First-principles data

monoclinic indium orthovanadate (space group C2/m), Zr<sub>In</sub> (site 2 of 2), 1-in-4 replacement by r²SCAN → substitution energy -4.5 eV
tetragonal NiAgAl<sub>2</sub> (space group P4/mmm) by HSE → N(E) within ~0.4 eV of E<sub>F</sub> 0.195 states/eV per atom
tetragonal Pd<sub>3</sub>Al (space group P4/mbm), V<sub>Pd</sub><sup>0</sup> (13-fold site), 32 atoms per supercell by GGA-PBEsol → N(E) within ~0.4 eV of E<sub>F</sub> 0.582 states/eV per atom
triclinic Hg<sub>2</sub>Zn<sub>4</sub>S<sub>3</sub>Se<sub>3</sub> (space group P1), Cl<sub>S</sub> (site 2 of 3), 1-in-6 replacement by r²SCAN → lattice constant a 3.981 Å, unit cell dimension b 6.680 Å, c 10.84 Å, avg. dopant–NN distance (4 neighbors) 2.692 Å, relative change in volume per atom 2.340 %
NbTi5C6 (space group C2/m) by PET-OMat-S (machine-learned potential) → E<sub>form</sub> -0.8 eV per atom
tetragonal LaPtInGa<sub>2</sub>(100) surface (space group P4/nmm), 4.4-Å-thick slab by GGA-PBEsol (remark: doubtful) → work function Φ 3.7 eV
HfCrFeAl (space group F-43m) by PBEsol+SOC → maximum spin magnetic moment on a single atom 2.506 Bohr magnetons, largest absolute orbital contribution to an atom's magnetic moment 0.051 Bohr magnetons
CdO (space group Fm-3m), W substituting for Cd, 1 in 16 by r²SCAN → N(E) within ~0.4 eV of E<sub>F</sub> 0.197 states/eV per atom